At the r²SCAN+D3(BJ) level, Zn$_{2}$SiGeSe$_{6}$ (R3, No. 146) (+0.75% uniaxial strain parallel to [0001]) shows an average volume per atom of 22.0 A^3/atom. At the r2SCAN level, wurtzite SiGe (P6$_{3}$mc, No. 186) (pressurized to 4 GPa) shows an average volume per atom of 20.4 A^3/atom. According to HSEsol, Nb4TaC2N3 (P-6m2) has an average volume per atom of 10.8 A^3/atom. According to vdW-DF3-opt1, TaNb$_{2}$Co$_{6}$Cu$_{3}$ (Immm, No. 71) has an average volume per atom of 12.0 A^3/atom. At the optB88-vdW level, AuAs (I4/mmm, No. 139) shows an average volume per atom of 20.7 A^3/atom. At the PET-OMat-S (machine-learned potential) level, Ba$_{2}$CaMgZn$_{2}$Se$_{6}$ (C2/m, No. 12) shows an average volume per atom of 27.3 A^3/atom. At the PET-OMAD-S (machine-learned potential) level, AuIn$_{2}$Ga (R3m, No. 160) shows an average volume per atom of 22.8 A^3/atom. According to PBEsol, Cd$_{5}$ZnS$_{5}$Te (Cm, No. 8) has an average volume per atom of 22.8 A^3/atom.